formula	space group	system	functional	remark	result	lab value
ScAgSn	F-43m	-	WC	-	near-Fermi-level density of states (DOS, window half-width ≈ 0.2 eV) 0.149 states/eV per atom	-
gray antimony (Sb)	-	biaxially strained by +1% in the (0001) plane	PBEsol	doubtful	near-Fermi-level density of states (DOS, window half-width ≈ 0.2 eV) 0.076 states/eV per atom; ħω_p (directional average) 2.689 eV; intraband plasma frequency ω_p (E ∥ ab) 2.966 eV; ρ × λ (directional average) 64.63 10⁻¹⁶ Ω m²; resistivity–mean free path product in the basal plane 56.18 10⁻¹⁶ Ω m²	-
B11 AgZr	P4/nmm	-	LDA	-	near-Fermi-level density of states (DOS, window half-width ≈ 0.2 eV) 0.547 states/eV per atom; Fermi velocity averaged over the Fermi surface 4.950 10⁵ m/s	-
δ′-Al3Li	Pm-3m	-	PW91	-	near-Fermi-level density of states (DOS, window half-width ≈ 0.2 eV) 0.326 states/eV per atom; Fermi velocity averaged over the Fermi surface 11.58 10⁵ m/s; arithmetic mean of the Voigt and Reuss shear moduli 39.49 GPa; aggregate Young's modulus Y (VRH) 97.80 GPa; elastic constant C11 120.8 GPa; elastic constant C12 33.03 GPa	-
Nb (columbium)	-	under 1.5 GPa pressure	WC	-	near-Fermi-level density of states (DOS, window half-width ≈ 0.2 eV) 1.483 states/eV per atom; Fermi velocity averaged over the Fermi surface 5.735 10⁵ m/s	-
NiTa3	Pm-3m	at the lattice parameters of Mo3Ni	PBE	-	near-Fermi-level density of states (DOS, window half-width ≈ 0.2 eV) 1.088 states/eV per atom; Fermi velocity averaged over the Fermi surface 3.953 10⁵ m/s; maximum local spin moment 0.000 μ_B	-
AlNi	P-3m1	-	LDA	-	near-Fermi-level density of states (DOS, window half-width ≈ 0.2 eV) 0.659 states/eV per atom; Fermi velocity averaged over the Fermi surface 3.891 10⁵ m/s	-
ordered AlP0.5As0.5	R-3m	-	WC	-	near-Fermi-level density of states (DOS, window half-width ≈ 0.2 eV) 0.313 states/eV per atom; Fermi velocity averaged over the Fermi surface 7.149 10⁵ m/s	-
cubic Sn3Y	-	-	r2SCAN	doubtful	near-Fermi-level density of states (DOS, window half-width ≈ 0.2 eV) 0.465 states/eV per atom	-
α-diplatinum silicide	-	-	vdW-DF-C09	-	near-Fermi-level density of states (DOS, window half-width ≈ 0.2 eV) 0.244 states/eV per atom; Fermi velocity averaged over the Fermi surface 10.84 10⁵ m/s	-
Mn2B (dimanganese boride)	I4/mcm	-	revPBE	-	near-Fermi-level density of states (DOS, window half-width ≈ 0.2 eV) 0.797 states/eV per atom	-
Ru (elemental ruthenium)	-	-	PBE	-	near-Fermi-level density of states (DOS, window half-width ≈ 0.2 eV) 0.798 states/eV per atom; Fermi velocity averaged over the Fermi surface 6.559 10⁵ m/s	-
InPd2Y	Fm-3m	at the lattice parameters of YAu2In	PBEsol	-	near-Fermi-level density of states (DOS, window half-width ≈ 0.2 eV) 0.533 states/eV per atom; Fermi velocity averaged over the Fermi surface 6.620 10⁵ m/s	-
hcp Mg	P63/mmc	-	PBEsol	-	near-Fermi-level density of states (DOS, window half-width ≈ 0.2 eV) 0.427 states/eV per atom; arithmetic mean of the Voigt and Reuss shear moduli 20.31 GPa; aggregate Young's modulus Y (VRH) 51.72 GPa; elastic constant C11 65.53 GPa; elastic constant C12 26.45 GPa; elastic constant C13 21.77 GPa	shear modulus = 16.5 GPa (298 K), Young's modulus = 44.7 GPa, C11 = 59.7 GPa (hexagonal, single crystal, 293 K, ultrasonic), C12 = 25.61 GPa (hcp, single crystal, 300 K), C13 = 21.7 GPa (hexagonal, single crystal, 293 K, ultrasonic)
Cu6PtRh	P-6m2	-	LDA (VWN)	-	near-Fermi-level density of states (DOS, window half-width ≈ 0.2 eV) 0.577 states/eV per atom	-
CuTa2W	P4/mmm	-	r2SCAN	-	near-Fermi-level density of states (DOS, window half-width ≈ 0.2 eV) 0.842 states/eV per atom; Fermi velocity averaged over the Fermi surface 3.126 10⁵ m/s; arithmetic mean of the Voigt and Reuss shear moduli 64.06 GPa; aggregate Young's modulus Y (VRH) 175.2 GPa; elastic constant C11 318.5 GPa; elastic constant C12 205.3 GPa	-
CTaV	P3m1	-	r2SCAN	-	near-Fermi-level density of states (DOS, window half-width ≈ 0.2 eV) 0.320 states/eV per atom; Fermi velocity averaged over the Fermi surface 2.939 10⁵ m/s; arithmetic mean of the Voigt and Reuss shear moduli 125.4 GPa; aggregate Young's modulus Y (VRH) 322.3 GPa; elastic constant C11 469.5 GPa; elastic constant C12 155.5 GPa	-
D022 Ni3V	-	-	PBEsol	-	near-Fermi-level density of states (DOS, window half-width ≈ 0.2 eV) 0.659 states/eV per atom; Fermi velocity averaged over the Fermi surface 2.750 10⁵ m/s; arithmetic mean of the Voigt and Reuss shear moduli 113.1 GPa; aggregate Young's modulus Y (VRH) 293.5 GPa; elastic constant C11 330.2 GPa; elastic constant C12 209.7 GPa	-
α-zirconium	-	-	PBEsol	-	near-Fermi-level density of states (DOS, window half-width ≈ 0.2 eV) 1.022 states/eV per atom; Fermi velocity averaged over the Fermi surface 3.343 10⁵ m/s; ħω_p (directional average) 4.171 eV; intraband plasma frequency ω_p (E ∥ ab) 3.991 eV; Drude plasma energy ħω_p along the c axis 4.508 eV; ρ × λ (directional average) 12.40 10⁻¹⁶ Ω m²	-
CCd2	Fm-3m	-	PBEsol	-	near-Fermi-level density of states (DOS, window half-width ≈ 0.2 eV) 0.132 states/eV per atom	-
MgRu	P-6m2	-	LDA	doubtful	near-Fermi-level density of states (DOS, window half-width ≈ 0.2 eV) 1.004 states/eV per atom; Fermi velocity averaged over the Fermi surface 2.925 10⁵ m/s	-
ε-titanium(II) hydride	I4/mmm	-	r2SCAN	-	near-Fermi-level density of states (DOS, window half-width ≈ 0.2 eV) 0.336 states/eV per atom; ħω_p (directional average) 3.247 eV; intraband plasma frequency ω_p (E ∥ ab) 3.182 eV; Drude plasma energy ħω_p along the c axis 3.373 eV; ρ × λ (directional average) 15.90 10⁻¹⁶ Ω m²; resistivity–mean free path product in the basal plane 16.59 10⁻¹⁶ Ω m²	-
LaZn	Pm-3m	-	r2SCAN	-	near-Fermi-level density of states (DOS, window half-width ≈ 0.2 eV) 1.005 states/eV per atom; Fermi velocity averaged over the Fermi surface 4.067 10⁵ m/s	-
hexagonal trinickel nitride	-	-	r2SCAN	-	near-Fermi-level density of states (DOS, window half-width ≈ 0.2 eV) 0.527 states/eV per atom	-